When the Ca-Li pair (CaAl–LiAl) in aluminium nitride (AlN) (charge -2, spin 1/2, about Cs symmetry, nucleus: Al with 4 N at 1.88 to 1.91 Å, 3.21 Å from the atom with the most spin) is calculated with PBEsol on HSE06 geometries (remark: the isotropic part lacks core polarization), the isotropic component of the aluminum-27 hyperfine interaction is 1.24 MHz and the ²⁷Al anisotropic hyperfine constant b (A∥ = a + 2b) is 0.56 MHz.
When the C interstitial (Cᵢ) in paraguanajuatite (bismuth triselenide) is calculated with r2SCAN+rVV10 with HSE06 band edges (remark: a charge may not be stable; a lower state may be missing; spin-orbit coupling matters here, and is left out; this method missed its lab check), the E(0/2−) - E_VBM is 0.71 eV and the E_CBM - E(0/2−) is 0.10 eV.
When N on As's site next to Te on As's site in zinc-blende GaAs in F-43m (charge +1, Cs symmetry, local vibrational mode: the 3rd highest of 3) is calculated with PBEsol at r2SCAN's lattice, the ω_harm (64-site cell, 1 k-point) is 424 cm-1.
We ran r2SCAN+rVV10//rev-vdW-DF2 on the dissociation of Al(C₂H₅)₃* into Al(C₂H₅)₂* and C₂H₅* on the Al-terminated Al₃Ta(110) slab precovered by CH₃ at 7.2 per nm² (slab area 1.4 × 10⁻¹⁴ cm² per cell) (remark: the same calculation in rev-vdW-DF2 missed its lab check on clean surfaces' barriers; it may split as it lands; the layer has a lower arrangement that the search missed; only an estimate, as no saddle converged) and found that its Ea from the adsorbed reactant is 1.65 eV.